Calculated properties

An O atom (bonded to 3 In and 1 Zn; 3.35 Å from the defect) at an O vacancy (charge +2; the missing O was bonded to 1 Ga and 3 Zn; nearest metals Zn at 2.4 Å, Zn at 2.5 Å, Zn at 2.6 Å, Ga at 2.7 Å and In at 3.1 Å) in amorphous In-Ga-Zn oxide (In:Ga:Zn = 3:2:1) was studied in LAK on r²SCAN geometries (remark: such values missed their lab check; a learned potential made the glass), where its NQCC C_Q for ¹⁷O equals 2.04 MHz.
Within r²SCAN on HSE06 geometries, a B–B defect pair (B_C–B_C) in beta-SiC (3C polytype, charge +1, spin 1/2, about Cs symmetry, nucleus: Si with 3 C at 1.88 to 1.89 Å and 1 B at 1.94 Å, 1.94 Å from the atom with the most spin, mean of 2 alike) (remark: probably depends on the cell's size) is found to have a ∫(ρ↑ − ρ↓) dV over the atom's Voronoi cell of 0.001 electrons.
Within DFT (PBEsol), wz-ZnO alloyed with S at an anion fraction of 8.33% (stress-free, Zn48O44S4 cell, single domain) (remark: not checked against measurements) is found to have a piezoelectric coefficient e33 of 1.19 C/m², a piezoelectric coefficient e31 of -0.59 C/m², a piezoelectric coefficient e15 of -0.46 C/m² and a piezoelectric stress constant e31,f of a clamped thin film of -1.17 C/m².
wurtzite GaN with Ca on 25% of the cation sites and Sn on 25% of the cation sites (stress-free, one quasi-random Ga24Ca12Sn12N48 cell, uniform polarization reversal through the layered hexagonal structure) was studied in HSE06 on r²SCAN+rVV10 geometries, where its calculated energy band gap (at the transition state) equals 1.03 eV.
Within HSE06-D3(BJ)//r²SCAN+rVV10, the reaction O-H* + GeF4 → O-GeF3* + HF (first ligand exchange) on hydroxylated monoclinic HfO2(-111), with 2.3 terminal OH and 2.3 bridging OH per nm² (1.31 nm² cell) (remark: r2SCAN+rVV10 missed its lab check on barriers; other bonds change too) is found to have a forward barrier from the adsorbed state of 1.02 eV and an effective barrier with desorption included (largest climb from any state to a later one along the reaction path) of 1.02 eV.
gaseous AsHF2 (name: difluoroarsine) was studied in binary-encounter-Bethe (BEB) theory on G0W0 levels//ωB97X-D3(BJ) (remark: not checked against measurements), where its energy of the electron-impact ionisation cross-section maximum equals 94 eV.
gaseous TeO2Cl (name: chlorodioxotellurium) was studied in G0W0@ωB97X-D3(BJ)//ωB97X-D3(BJ) (remark: not checked against measurements), where its binding energy of occupied level 1, counted from the highest, with levels of like energy grouped equals 10.9 eV, its binding energy of occupied level 2, counted from the highest, with levels of like energy grouped equals 11.4 eV, its binding energy of occupied level 3, counted from the highest, with levels of like energy grouped equals 12.2 eV, its binding energy of occupied level 4, counted from the highest, with levels of like energy grouped equals 12.4 eV, its binding energy of occupied level 5, counted from the highest, with levels of like energy grouped equals 12.6 eV and its binding energy of occupied level 6, counted from the highest, with levels of like energy grouped equals 12.8 eV.
Within TASK, Ti on Hf's site near the interface of monoclinic HfO2(001) on amorphous SiO2 (0.8 Å into the monoclinic HfO2 from interface 2, at a site bonded to 7 O) (remark: one site in one model; one charge is only metastable; the same calculation in HSE06 missed its lab check) is found to have a thermodynamic transition level ε(-1/-2) referenced to the valence band maximum of monoclinic HfO2 of 6.38 eV.
thermal ALD of RuAl on Al/Ru-terminated RuAl(110) from Ru(chd)(CO)3, then AlH(CH3)2 (doses: 10 Pa for 2 s then 100 Pa for 10 s, with 5 s purges, chd: 1,3-cyclohexadiene) was studied in a mean-field microkinetic model on RPBE//rev-vdW-DF2 (worse than guessing on published processes) (remark: this model missed its lab check; growth from the precursor alone may be false; the model has no sink for the precursor's carbon, so any that stays limits growth; no growth of RuAl, with solid C favoured; that may be false, as this functional puts deposition too far uphill), where its net growth per cycle (GPC) of Al at 100 °C equals 0.00 atoms/nm², its net growth per cycle (GPC) of Ru at 100 °C equals 0.00 atoms/nm², its net growth per cycle (GPC) of Al at 200 °C equals 0.00 atoms/nm², its net growth per cycle (GPC) of Ru at 200 °C equals 0.00 atoms/nm², its net growth per cycle (GPC) of Al at 300 °C equals 0.00 atoms/nm² and its net growth per cycle (GPC) of Ru at 300 °C equals 0.00 atoms/nm².
a normal Ga–O bond near the Al2O3/In0.5Ga0.5As interface on the (110) face (0.0 Å into the amorphous Al2O3 from interface 1, the upper (110) face of In0.5Ga0.5As against Al2O3, total charge 0, reaction: Ga-O + H2 → Ga-H + H-O) was studied in r2SCAN meta-GGA (remark: one path at one site in one model; not checked against measurements), where its ΔE_IS vs. neutral site + H2(g) equals 0.30 eV, its transition-state energy relative to the isolated neutral site and gas-phase H2 equals 0.91 eV and its final-state energy, E_FS, with the bare neutral site and H2 in the gas phase as the energy zero equals 0.64 eV.
SiH2I2 adsorbed on hydroxylated wurtzite ZnO(0001), with 5.6 bridging OH per nm² (coverage 0.92 per nm², intact) was studied in HSE06-D3//r²SCAN+rVV10 (remark: not checked against measurements; the slab has an unscreened polarization field; at best metastable, as a reacted form is lower in r2SCAN+rVV10; a bond of the surface opens), where its adsorption energy E_ads (negative = exothermic) equals -2.06 eV.
An O atom (bonded to 1 In, 1 Ga and 1 Zn; 3.72 Å from the defect) at an O vacancy (charge 0; the missing O was bonded to 2 In and 1 Ga; nearest metals Ga at 1.5 Å, In at 1.7 Å, In at 2.2 Å, Ga at 3.3 Å and Ga at 3.5 Å) in amorphous In-Ga-Zn-O (In:Ga:Zn = 1:1:2) was studied in HSE06 on r²SCAN geometries (remark: such values missed their lab check; a learned potential made the glass), where its NQCC C_Q for ¹⁷O equals 3.99 MHz.
An O atom (bonded to 1 Ga and 2 Zn at 1.85 to 1.97 Å) in amorphous In-Ga-Zn-O (In:Ga:Zn = 1:3:6) (defect-free, quenched sample 8) was studied in HSE06 on r²SCAN geometries (remark: such values missed their lab check; a learned potential made the glass), where its NQCC C_Q for ¹⁷O equals 5.49 MHz.
Within RPBE//rev-vdW-DF2, the reaction MoH2Cp2* → MoHCp2* + H* on Mo(321) precovered with 10.8 H per nm² (1.67 nm² cell) is found to have a transition-state energy relative to the gas-phase reactant of -0.23 eV and a change in transition-state energy from the clean surface, with both energies relative to the gas of 1.86 eV.
Within HSE06 on r²SCAN geometries, an In atom (bonded to 6 O at 2.06 to 2.44 Å) (the lower in coupling of 2 such) in amorphous In2O3 (defect-free, quenched sample 6) (remark: such values missed their lab check, which had only other elements; a learned potential made the glass) is found to have a ¹¹⁵In quadrupolar coupling constant C_Q of -229 MHz.
Within DFT (PBEsol), the band of the bend of OH bonded to two Al (the 2nd highest in wavenumber of 3 such; one mode per cell) at the reacting site before the step Ru(dmbd)(CO)3 → Ru(dmbd)(CO)2* + CO (dmbd = 2,3-dimethylbutadiene) on hydroxylated α-Al2O3(0001) with a bridging OH density of 15.3 nm⁻² (1.4 nm² cell) (remark: not checked against measurements; less sure, as it couples to atoms that were held) is found to have a surface-normal component of the infrared intensity per cell of 0.0 km/mol.
The reaction Si-N + H2 → Si-H + H-N of one molecule with one Si-N bond in non-crystalline SiCN hydrogenated to 21 at.% H (cell formula Si46N32C26H28) (at one 1.84 Å bond picked for a low product, with the attacked Si bonded to 1 N and 3 C, and the leaving N to 3 Si at angles of 84° and 132° to the bond) was studied in PBE0-D3(BJ) on r²SCAN+rVV10 geometries (remark: the glass is a bond-switching model; this glass's gap and easiest reactions may be those of defects), where its calculated Γ-point band gap of the cell before the molecule is introduced equals 4.65 eV, its calculated Γ-point band gap of the supercell in the pre-reaction complex equals 4.63 eV, its calculated electronic gap of the cell at k = 0 in the transition state (TS) equals 4.67 eV and its calculated Γ-point band gap of the product supercell equals 4.74 eV.
near-interfacial O_i defect in an a-La2O3/a-SiO2 stack (4.4 Å into the amorphous La2O3 from interface 1, bonded to 2 La + 1 Si at charge +2, bonded to 2 La + 1 Si at charge -2) was studied in TASK (remark: one site in one model; the defect moves or rebonds away from this site; its depth differs with its charge; the same calculation in HSE06 missed its lab check), where its E_t − E_v (+2/0), a-La2O3 equals 0.57 eV.
Within harmonic transition-state theory on optB88-vdW//rev-vdW-DF2, the loss of one O atom from adsorbed N2O to the Ir(111) surface, leaving N2* and O*, at a PF3 precoverage of 2.9 per nm² (1.03 nm² cell) (remark: the same calculation in rev-vdW-DF2 missed its lab check on clean surfaces' barriers) is found to have a 200 °C forward rate constant, log10(k/s⁻¹) of 12.1, a 300 °C forward rate constant, log10(k/s⁻¹) of 12.3, a 400 °C forward rate constant, log10(k/s⁻¹) of 12.4, a log10 of the site-normalized backward rate constant in s⁻¹ at unit coverages, 300 °C of -7.2 and a log10 of the reactive sticking coefficient at 300 °C, neglecting site blocking by the layer of 0.0.
Within r2SCAN meta-GGA, Ru substituting for Al in intermetallic Ni2Al3 (#164) (the lowest of the inequivalent sites) is found to have a QTAIM atomic charge q(Ru) of -1.00 e, a local magnetic moment on Ru of 0 Bohr magnetons, a relaxation volume of 0.0 Å3, a shortest Ru-Ni interatomic distance of 2.46 Å and a shortest Ru-Al interatomic distance of 2.64 Å.
Mn substituting for La in hexagonal La2O3 (#164) (charge -1, spin 5/2, about C3v symmetry, nucleus: Mn with 4 O at 2.08 to 2.15 Å, part of the defect and with the most spin) was studied in HSE06 hybrid DFT, where its ∫(ρ↑ − ρ↓) dV over the atom's Voronoi cell equals 4.663 electrons, its atomic s spin population ρ_s (PAW sphere) equals 0.030 electrons, its PAW-sphere p spin population of the atom equals 0.040 electrons and its integrated d spin density inside the atomic PAW sphere equals 4.436 electrons.
A Hf atom (bonded to 6 O at 2.03 to 2.29 Å; 2.2 Å from the defect's centre; 3.2 Å into the monoclinic HfO2(010) from the electrode's outer plane) at an O vacancy (4.3 Å into the monoclinic HfO2(010) from the electrode's outer plane) in a stack of monoclinic HfO2(010) between Mo(110) electrodes with 5.6 more O per nm² was studied in PBEsol ΔSCF on r²SCAN geometries (remark: atoms' shifts narrowly missed their lab check; one small model of the interface; a lower structure may be missing; without the defect, a final state screened by an electron from the metal, up to 1 eV under the poorly screened one; the frozen core made Hf's shifts 21% too large in test molecules), where its ΔBE (Hf 4f, same atom, with defect minus without) equals -0.45 eV, its Hf 4f initial-state shift referenced to the same atom without the defect equals -0.31 eV and its ΔE_B^final(Hf 4f), screening term only, vs. the same atom without the defect equals -0.14 eV.
Within ωB97M-V/SMD//B3LYP-D4, the wet-chemical oxidation of SiGeSn by aqueous peracetic acid as modeled at the Si-H bond of the Si(SiH3)(SnH3)(OH)-H cluster (3 further explicit waters, etchant at 1 mol/L, multistep oxidation) (remark: this method missed its lab check; the change with temperature is unreliable) is found to have a Gibbs free energy of activation ΔG‡ at 80 °C for the greatest climb from the reactants or any previously reached minimum of 110.0 kJ/mol and a log10 k (Eyring, per bond, k in s⁻¹, 80 °C, 1 M etchant) of -3.4.
The ligand transfer F* + SOCl2 → Cl* + SOFCl, which hands Cl to a top Zr atom (originally bonded to 6 F) on (-111) crystal plane of beta-phase ZrF4, as a surface (1.80 nm² cell) was studied in r²SCAN+rVV10, where its new chlorine–zirconium bond length in the product equals 2.45 Å.